Simulation summary

H2ZrMoO6 in R-3 by DFT (PBE) => computed band gap E_g 1.51 eV
AlSc2Y2N5 in No. 139 by DFT (PBE) => computed band gap E_g 0.21 eV
Li2NaF3 in No. 71 by GW (G0W0@PBE) => computed band gap E_g 11.85 eV
AgAl in No. 12, (100) in-plane biaxial strain of +1% by DFT (PBEsol) => computed band gap E_g 0.00 eV
HfGeO4 in I41/a, +4.5% shear strain between [100] and [001] by HSE06@PBE => computed band gap E_g 6.23 eV
BN in F-43m, +3% biaxial strain in the (111) plane by DFT (r2SCAN) => computed band gap E_g 4.83 eV [lab value: unstrained BN (zincblende, F-43m): band gap 6.4 eV (300 K)]
Nb2S3Se in No. 156, (0001) in-plane biaxial strain of -2% by PBE+D3(BJ) => computed band gap E_g 0.00 eV
HfSiO4 in No. 65 by HSE06@PBE => computed band gap E_g 3.78 eV [lab value: HfSiO4 (amorphous): band gap 6.0 eV]